Calculated properties

compound, symmetry, system, functional, result
InTaS2Se2, "Pm, no. 6", -0.5% (100) biaxial strain, PBE+D3(BJ), lowest optical phonon frequency at Γ (imaginary shown as negative) -133.6 cm-1
CuPt-ordered GaP0.5As0.5, -, "ε_[0001] = -1.5%, uniaxial", DFT-PBE, lowest optical phonon frequency at Γ (imaginary shown as negative) 67.37 cm-1
cubic diamond (C), -, +3.6% (001) biaxial strain, LCBOP (force field), lowest optical phonon frequency at Γ (imaginary shown as negative) 717.0 cm-1
Be3ZnSe4, R3m, -, DFT-PBEsol, lowest optical phonon frequency at Γ (imaginary shown as negative) 52.60 cm-1; direction-averaged optical dielectric constant 6.383; n∞ (orientational average) 2.526; optical anisotropy Δn (ne − no) 0.022
chalcopyrite AgInSe2, -, -, DFT (r2SCAN), lowest optical phonon frequency at Γ (imaginary shown as negative) 24.01 cm-1
HfZrPtAl, F-43m, -, PET-OMat-S (machine-learned potential), lowest optical phonon frequency at Γ (imaginary shown as negative) 82.89 cm-1
Al3P2As, "Imm2, no. 44", -, DFT-PBEsol, lowest optical phonon frequency at Γ (imaginary shown as negative) 105.8 cm-1; direction-averaged optical dielectric constant 8.733; n∞ (orientational average) 2.955
RuWO5, "Amm2, no. 38", -, CHGNet 0.3.0 (machine-learned potential), lowest optical phonon frequency at Γ (imaginary shown as negative) 69.95 cm-1
ReMoO6, "P4mm, no. 99", -, DFT-PBE, lowest optical phonon frequency at Γ (imaginary shown as negative) 57.03 cm-1
BaZrS3, "P63/mmc, no. 194", -, DFT-PBEsol, lowest optical phonon frequency at Γ (imaginary shown as negative) -31.11 cm-1
Pt2ZnAg, "P4/mmm, no. 123", "-3% biaxial strain in (001), no Poisson relaxation", DFT-PBEsol, lowest optical phonon frequency at Γ (imaginary shown as negative) 115.0 cm-1
Au4PbSnP4, "Amm2, no. 38", -, PET-OMat-S (machine-learned potential), lowest optical phonon frequency at Γ (imaginary shown as negative) 14.69 cm-1
Ag4GeCS6, "Cm, no. 8", -, DFT-PBE, lowest optical phonon frequency at Γ (imaginary shown as negative) 20.68 cm-1
ordered Ta0.5Nb0.5N, "P-6m2, no. 187", -, PET-MAD-S 1.6 (machine-learned potential), lowest optical phonon frequency at Γ (imaginary shown as negative) 172.2 cm-1
Ni, P63/mmc, -, PET-OMat-S (machine-learned potential), lowest optical phonon frequency at Γ (imaginary shown as negative) 99.68 cm-1
half-Heusler ScPdSb, -, +2.25% (110) biaxial strain, r2SCAN+rVV10, lowest optical phonon frequency at Γ (imaginary shown as negative) 156.3 cm-1
IrHf2NbO8, "Cmm2, no. 35", -, MACE-MPA-0 (machine-learned potential), lowest optical phonon frequency at Γ (imaginary shown as negative) 65.32 cm-1
hexagonal diamond Si, "P63/mmc, no. 194", -, MACE-MPA-0 (machine-learned potential), lowest optical phonon frequency at Γ (imaginary shown as negative) 137.0 cm-1
chalcopyrite CuGaSe2, I-42d, +3% biaxial strain in the (001) plane, WC, lowest optical phonon frequency at Γ (imaginary shown as negative) 55.50 cm-1
Mg3Sb2P4, "P-43m, no. 215", "+3.6% biaxial strain in (001), no Poisson relaxation", DFT-PBEsol, lowest optical phonon frequency at Γ (imaginary shown as negative) 50.15 cm-1
TlPbCl2Br, "Pmma, no. 51", -, DFT (LDA), lowest optical phonon frequency at Γ (imaginary shown as negative) -42.41 cm-1
AgInTe2, "P-4m2, no. 115", -, rev-vdW-DF2, lowest optical phonon frequency at Γ (imaginary shown as negative) 26.41 cm-1
AgInAsCl, "I212121, no. 24", -, PET-OMat-S (machine-learned potential), lowest optical phonon frequency at Γ (imaginary shown as negative) 18.34 cm-1
Sc5YN6, C2/m, -, DFT-PBEsol, lowest optical phonon frequency at Γ (imaginary shown as negative) 163.8 cm-1